Simulation summary

Ru5Rh (10-10) in R32, #155, t_film = 5.4 Å by vdW-DF-C09 (remark: doubtful: it includes the strain energy of another functional's geometry) -> surface energy 4.0 J m⁻²
SrPdZnGe2 (100) in I-4m2, #119, t_film = 4.3 Å by r2SCAN+SOC -> surface energy 0.9 J m⁻²
Sc2TiRu3Si3 in Amm2, (010) surface, 5.8 Å film by r2SCAN+rVV10 -> surface energy 2.6 J m⁻²
Cs2RbI3 (100) in Immm, #71, t_film = 8.0 Å by DFT-HSE06 -> surface energy 0.2 J m⁻²
MnGa2O4 (110) in C2/m, #12, t_film = 8.6 Å by r2SCAN+rVV10 (remark: not the ground state) -> surface energy 1.3 J m⁻²
bialkali antimonide CsK2Sb (110), t_film = 9.1 Å by DFT-PBEsol -> surface energy 0.3 J m⁻²
Tl2MnCl2Br4 (101) in I4/mmm, #139, t_film = 17.1 Å by DFT-PBEsol -> surface energy 0.1 J m⁻²
CdSnO3 (010) in P2_1/m, #11, t_film = 9.8 Å by DFT-PBEsol -> surface energy 1.1 J m⁻²
KNaPH (11-20) in P3m1, #156, t_film = 12.4 Å by DFT-r2SCAN -> surface energy 0.4 J m⁻²
SrO (10-11) in P6_3/mmc, #194, t_film = 14.9 Å by rigid-ion Morse (force field) -> surface energy 0.9 J m⁻²
HfCoSi (100) in I4/mmm, #139, t_film = 3.7 Å by DFT-HSE06 (remark: doubtful: it includes the strain energy of another functional's geometry) -> surface energy 2.6 J m⁻²
PtAl4Si in R-3m, (10-10) surface, 6.1 Å film by N12 (remark: doubtful: it includes the strain energy of another functional's geometry) -> surface energy 1.4 J m⁻²
Ga5P4Sb (010) in Cm, #8, t_film = 3.9 Å by DFT-r2SCAN -> surface energy 0.6 J m⁻²
YScO3 (10-11) in R-3, #148, t_film = 18.2 Å by HSE03+SOC (remark: doubtful: it includes the strain energy of another functional's geometry) -> surface energy 1.7 J m⁻²
CaNbBi2O8 (010) in Cmmm, #65, t_film = 10.7 Å by SevenNet-0 (machine-learned potential) -> surface energy 0.4 J m⁻²
NbCuTe2 (001) in P2_1/m, #11, t_film = 6.9 Å by DFT-PBEsol -> surface energy 0.6 J m⁻²